DFT results

Crystal & System & Functional & Remark & Surface energy [J/m²] \\
\hline
the (110) surface of monoclinic (P21/c) ZrO2 & bare, lowest termination found & r2SCAN+rVV10 & not checked against measurements & 1.72 \\